Computed values

Q: What does r²SCAN give for the Mössbauer signal from 99Ru nuclei in hexagonal HfRuGa in P-62m?
A: The isomer shift against Ru metal (Ru) is -0.29 mm/s, the quadrupole coupling (Ru) is 0.59 mm/s, the field gradient Vzz (Ru) is 7.55 ×10²¹ V/m² and the field gradient's asymmetry (Ru) is 0.07.

Q: What does r²SCAN give for trigonal Ti2Nb3Mo4 in P-3m1?
A: The absorption of a small sphere in water (400 to 700 nm) is 11 μm²/μm³ and the absorption of a small sphere in water (700 to 1350 nm) is 4.0 μm²/μm³.

Q: What does r2SCAN+SOC give for hexagonal Nb2CoNi3 in P63/mmc?
A: The magnetic anisotropy constant is 0.87 MJ/m³, the magnetic anisotropy energy is 0.41 meV per magnetic atom, the magnetic anisotropy field is 5.0 T, the magnetic hardness parameter is 2.39, the bound on the energy product is 38 kJ/m³ and the spin magnetisation is 0.44 T.

Task: estimate the r2SCAN+rVV10 result for orthorhombic Rb2PdI2Br2 in Pmm2.
Answer: energy above hull 46 meV/atom, cohesive energy 2.92 eV/atom, density 4.12 g/cm³ and formation energy with spin-orbit coupling -1.196 eV/atom

Q: What does r²SCAN give for Ta4NbRu5 in P4/mmm?
A: The shear modulus is 82.6 GPa, the Young's modulus is 223 GPa, the Poisson ratio is 0.35, the density is 13.9 g/cm³, the hydrostatic bulk modulus is 252 GPa and the universal anisotropy index is 0.23.

Task: estimate the HSE06 result for trigonal AcPdRuO6 in P-31c.
Answer: calculated least direct gap 2.51 eV

Q: What does r²SCAN give for rhombohedral Ta2Mn3Ni in R-3m?
A: The plasma frequency is 2.19 eV, the rms Fermi velocity is 1.73 ×10⁵ m/s, the resistivity times mean free path is 19.4 ×10⁻¹⁶ Ω m², the lowest plasma frequency is 2.14 eV, the highest plasma frequency is 2.22 eV and the resistivity times mean free path along best axis is 19.1 ×10⁻¹⁶ Ω m².

Q: What does r²SCAN give for tetragonal Y3Rh5B2 in P4/mbm?
A: The elastic constant (C11) is 239 GPa, the elastic constant (C12) is 115 GPa, the elastic constant (C13) is 106 GPa, the elastic constant (C33) is 268 GPa, the elastic constant (C44) is 67.8 GPa and the elastic constant (C66) is 73.8 GPa.